Compound, Case, Method, ΔE_mix vs. isostructural 2D WMoO4 and 2D WReO4 [meV atom⁻¹]
W2ReMoO8, 2D sheet, PBEsol, 2.444